Simulation summary

rVV10 predicts that C3H12GaN in R3m (at 4 GPa) (remark: without LO-TO splitting) has a highest phonon wavenumber at q = 0 (without LO–TO splitting) of 3064 1/cm. rVV10 gives Pb2H6Zn in P2_1/c (remark: without LO-TO splitting) a highest phonon wavenumber at q = 0 (without LO–TO splitting) of 1705 1/cm. PBEsol+DMFT gives Ca2CuF8 in C2/m (+3% equibiaxial strain in (010)) a largest paramagnetic-state d-shell local moment at long times of 0.875 μ_B, a maximum instantaneous local moment of a d shell of 1.282 μ_B and a quasiparticle mass renormalization of 3.260. HISS gives trirutile Ta2VO6 (remark: not the ground state) a highest spin moment of any atom of 2.404 μ_B. In experiments on unstrained CePt4In (cubic, F-43m), the band gap is 0 eV (a metal, no gap). GGA-PBEsol gives CePt4In in F-43m (-1% biaxial strain in the (001) plane) a computed bandgap energy of 0.00 eV. rev-vdW-DF2 gives V5Te2 in I4/mmm a formation energy of -0.11 eV/atom. r²SCAN predicts that Be2Si2NAs3 in C2 (remark: doubtful) has a hole effective mass (harmonic mean over directions) of 0.665 m_e. r²SCAN predicts that Ti3Au5 in P4/mmm has a magnetic moment of 0.30 μB per atom.